Calculated properties

Sr2Pt4Sn3Si in P-4m2 by r²SCAN => electrons per atom (filled shells, Si 3p) 3.0, band centre from the Fermi level (filled shells, Si 3p) -3.28 eV
CsPb(BF4)3 in Cm by r²SCAN => electrons per atom (filled shells, Cs 5p) 6.0, band centre from the valence band top (filled shells, Cs 5p) -4.02 eV, electrons per atom (filled shells, Pb 6s) 1.9, band centre from the valence band top (filled shells, Pb 6s) -3.25 eV, electrons per atom (filled shells, Pb 6p) 0.6, band centre from the valence band top (filled shells, Pb 6p) -2.96 eV